DFT results

Ba4Bi2S (space group C2/m) / WC / mean electron effective mass: 0.11 electron masses